a free-standing (210) film of 8 cation layers cut from antipolar orthorhombic (Pbca) HfO2, indexed on a 10.0 × 5.2 × 5.0 Å cell, bare | one-shot HSE06 on r2SCAN+rVV10 orbitals and geometries (remark: not checked against measurements; the k-mesh can miss a band edge) | electron affinity (from the bulk band edge, mean of both faces) 0.97 eV
free-standing (010) slab of polar orthorhombic (Pca21) Hf₀.₅Zr₀.₅O₂ with 12 cation layers, polar axis: c, ordering: alternate Hf and Zr planes, adsorbates: none | one-shot HSE06 on r2SCAN+rVV10 orbitals and geometries (remark: not checked against measurements; the k-mesh can miss a band edge) | electron affinity (from the bulk band edge, mean of both faces) 2.58 eV